First-principles data

regular Si-Si bond near the SiO2/Si0.5Ge0.5(001) interface with Si0.5Ge0.5 strained to Si, 1.4 Å into the Si0.5Ge0.5 from interface 1, at a site bonded to 1 Ge + 1 O + 2 Si by r2SCAN (remark: one site in one model; shallow levels aren't counted) -> stable charge across the gap of Si0.5Ge0.5 0.00 e
bond scission in Ta(CH3OH)(CH3O)2(NH)* to give Ta(CH3O)2(NH)* and CH3OH* on the N-terminated ε-TaN(10-11) slab by rev-vdW-DF2 (remark: this method missed its lab check) -> activation barrier from the adsorbed reactant 0.49 eV
gas-phase DEA channel CH2(SiCl3)2 + e⁻ → SiCl3CH2⁻ + SiCl3, parent molecule: bis(trichlorosilyl)methane by CCSD(T)//ωB97X-D3(BJ) (remark: not checked against measurements) -> thermochemical threshold energy at 0 K 1.81 eV
Ta–N bond cleavage in TaO(OH)2-NHTaO(OH)2 (a cluster model of an oxidized tantalum nitride surface) by HF in aqueous solution, 3 further explicit waters, etchant at 1 mol/L, a path on which the metal first binds the new group by ωB97M-V/SMD//B3LYP-D4 (remark: this method missed its lab check; includes the metal's uptake of water; the metal may hold too few waters; forms with a further bridge, which can be much lower, were left out) -> electronic energy of the reactant complex relative to the separated reactants -178.3 kJ/mol, electronic energy of the first transition state relative to the separated reactants (Ta-F forms and H transfer) -41.5 kJ/mol, electronic energy of the intermediate relative to the separated reactants (with the bond whole and a new group other than water on the metal) -147.5 kJ/mol, electronic energy of the second transition state relative to the separated reactants (Ta-N breaks) -3.2 kJ/mol, electronic energy of the product complex relative to the separated reactants -263.3 kJ/mol
substitutional Si_(1−x)Sb_x (Fd-3m, x = 3.12%, [Sb] = 1.5×10²¹ cm⁻³), periodic array of neutral dopants, at the undoped r2SCAN lattice, site symmetry -43m by r2SCAN (remark: not checked against measurements) -> mean nearest-neighbor distance of Sb 2.560 Å, displacement of Sb from the lattice site 0.00 Å, mean nearest-neighbor distance of the replaced atom in the undoped host 2.357 Å
bare AlN(10-10), surface Al atom (bonded to 3 N, and to C of the adsorbate; 0.1 Å above the adsorbate-free surface's top heavy atom) beside reacted AlMe3 (split into C2H6Al (on Al and N) and CH3 (on Al)), coverage 1.08 per nm² by PBEsol ΔSCF on r²SCAN+rVV10 geometries (remark: its lab check passed, but had no case like this; other products may be lower) -> core-level Al 2p3/2 binding-energy shift (relative to the substrate's own line) -0.07 eV
an isolated pair of neutral H and F atoms, lowest electronic state found, relative to the separate atoms by scalar-relativistic ωB97M-V (remark: not checked against measurements) -> interaction energy (0.25 Å apart) 150.3 eV, interaction energy (0.3 Å apart) 95.07 eV, interaction energy (0.35 Å apart) 60.27 eV, interaction energy (0.4 Å apart) 37.71 eV, interaction energy (0.45 Å apart) 22.80 eV, interaction energy (0.5 Å apart) 12.83 eV
Cl-decorated Σ9 [1-10] (221) symmetrical tilt GB in CsCl-type RuAl (Cl on Ru sites), 3.75 solute atoms per nm² by LAK + Landauer transport (remark: the same calculation in r2SCAN missed its lab check on pure metals' clean boundaries; the solute changed the boundary's structure; may not be converged) -> specific resistance added to the clean boundary's 1.11 fΩ m², specific resistance 2.01 fΩ m², mean electron reflection probability 73.5 %, Landauer conductance per area 0.3656 ×10¹⁵ S/m²